Computed values

With vdW-DF2, we obtain for Cs₅RbCl₂Br₄ [C2/m, monoclinic] an electron effective mass of 0.38 m₀.

Calculations on Cs₂AuBi [Cmcm, orthorhombic] with PBEsol (remark: doubtful) yield a mean high-frequency relative permittivity of 8.316 and a long-wavelength index of refraction (isotropic average) of 2.884.

With PBEsol, we obtain for Nb₂TiMo₂ [I4/mmm, tetragonal] a mean density of states in a window of roughly ±0.2 eV centred on EF of 1.186 states/eV per atom, a VRH shear modulus G of 61.62 GPa, an aggregate Young's modulus Y (VRH) of 167.3 GPa, a single-crystal elastic constant C11 of 306.4 GPa, a single-crystal elastic constant C12 of 151.0 GPa and a single-crystal elastic constant C13 of 143.8 GPa.

Calculations on ordered Mg₀.₂₅Cd₀.₇₅S₀.₅Se₀.₅ [R3m, rhombohedral] (under an applied pressure of 1.5 GPa) with PBEsol yield a V/N of 25 Å^3/atom.